Relaxed structures from a DFT study of the ligand transfer F* + AlCl(CH3)2 → CH3* + AlFCl(CH3), which hands CH3 to a top Zr atom (originally bonded to 5 F and 3 O) on fluorinated monoclinic ZrO2(-111), with 18.0 F per nm²

They can include metastable forms and reference structures, such as a clean host or a free molecule. Learned potentials proposed many of the starting structures, and made any amorphous part.

A slab (AlC2ClF48H6O48Zr36), relaxed in r2SCAN+rVV10 with the first 48 atoms held:
142
Lattice="11.9703 0 0 -4.9808 11.1149 0 0 0 27.5" pbc="T T F"
F 9.416 1.998 6.005
F 3.769 5.708 6.004
F -1.879 9.416 6
F 6.556 1.361 6.582
F 0.907 5.067 6.582
F 7.224 8.771 6.582
F 2.499 2.951 6.812
F 8.819 6.657 6.812
F 3.168 10.36 6.813
F -0.054 2.424 6.918
F 6.268 6.127 6.92
F 0.618 9.832 6.919
F 1.662 0.015 7.116
F 7.983 3.722 7.116
F 2.332 7.427 7.116
F 10.669 0.321 7.457
F 5.018 4.027 7.456
F -0.633 7.733 7.457
Zr 9.733 2.516 7.792
Zr 4.082 6.221 7.793
Zr -1.568 9.925 7.79
O 4.276 0.652 7.855
O -1.375 4.358 7.854
O 4.945 8.062 7.856
Zr 6.382 0.217 8.083
Zr 0.73 3.923 8.081
Zr 7.05 7.628 8.082
Zr 3.832 2.529 8.253
Zr -1.818 6.235 8.253
Zr 4.502 9.94 8.254
F 8.421 0.907 8.529
F 2.77 4.612 8.528
F -2.88 8.319 8.529
Zr 0.496 0.382 8.725
Zr 6.815 4.087 8.724
Zr 1.165 7.793 8.724
F 1.828 2.098 8.913
F 8.149 5.802 8.914
F 2.499 9.507 8.915
O 5.924 2.207 8.965
O 0.273 5.912 8.964
O 6.593 9.617 8.966
O -0.662 2.122 9.224
O 5.658 5.827 9.225
O 0.008 9.533 9.225
O 8.57 3.279 9.473
O 2.92 6.984 9.473
O -2.73 10.69 9.473
O 3.848 2.961 10.217
O -1.797 6.659 10.208
O 4.528 10.386 10.19
O 6.653 0.251 10.522
O 7.327 7.66 10.521
O 1.028 3.952 10.559
O 0.23 0.294 10.848
O 6.539 4 10.844
O 0.897 7.684 10.841
Zr 6.218 9.44 11.14
Zr 5.552 2.03 11.159
Zr -0.109 5.728 11.155
O 4.257 0.457 11.328
O -1.399 4.17 11.307
Zr 6.04 6.078 11.334
O 4.904 7.873 11.276
Zr 0.385 9.772 11.313
Zr -0.263 2.371 11.367
Zr 8.61 3.551 11.544
Zr 2.97 7.243 11.511
O -1.589 9.141 11.53
Zr -2.694 10.95 11.537
O 9.738 1.748 11.579
O 4.068 5.436 11.579
Zr 8.445 0.183 11.738
Zr 2.802 3.834 11.8
Zr -2.858 7.579 11.76
O 8.096 5.628 12.02
O 2.447 9.31 12.003
O 1.809 1.885 12.077
O 7.334 1.976 12.37
O 1.677 5.654 12.435
O -3.992 9.366 12.383
O 4.464 2.902 12.742
O -1.131 6.643 12.723
O 5.122 10.31 12.683
O -0.17 2.712 13.402
O 6.107 6.467 13.385
O 0.369 9.926 13.382
O 8.925 3.827 13.645
O -2.356 11.104 13.641
O 3.257 7.456 13.65
O -3.232 7.417 13.914
O 3.036 11.092 13.854
F 0.084 0.124 14.006
O 2.413 3.665 14.022
F 6.456 3.873 13.953
Zr 7.815 5.556 14.126
Zr 2.153 9.238 14.093
Zr 1.484 1.77 14.209
F 5.621 1.21 14.314
F 0.843 7.476 14.265
F 6.206 8.799 14.461
F -0.038 5.104 14.594
Zr 2.098 5.697 14.575
Zr 7.649 2 14.724
Zr -1.208 7.118 14.745
Zr -3.676 9.457 14.676
Zr 5.066 10.814 14.681
O 9.746 1.63 14.8
Zr 4.553 3.363 14.758
O 4.131 5.296 14.764
Zr -1.424 3.464 15.134
Zr 4.93 7.151 15.113
O -1.643 9.029 15.061
Zr -0.716 10.811 15.077
F 3.384 1.735 15.314
F -2.405 5.565 15.431
F 3.901 9.219 15.397
F 6.626 5.883 15.747
F 1.076 9.739 15.74
F 0.36 2.347 15.785
F -3.199 11.081 15.857
F 6.07 2.77 16.006
F 8.433 3.445 15.962
F 2.822 7.03 15.987
F 7.751 0.762 16.208
F 8.027 8.408 16.248
F 6.14 10.587 16.265
F 1.73 4.762 16.418
F -0.333 6.91 16.442
F 3.951 3.721 16.8
F 4.383 0.047 16.923
F 5.236 7.581 16.92
C -1.252 3.8 17.307
H -0.301 4.259 17.577
H 9.9 4.402 17.704
H 10.696 2.812 17.782
Al 2.652 4.214 17.891
Cl 1.844 2.405 18.576
H 3.785 6.389 18.584
C 3.035 5.721 19.013
H 2.131 6.315 19.172
H 3.391 5.405 19.996
